Na (110) on a Ta2C (01−11) substrate | r2SCAN+rVV10 | W_sep: 1.18 J/m^2 | work of adhesion (capped at twice the metal surface energy): 0.526 J/m^2 | wetting angle: 0 ° | interface spacing: 2.67 Å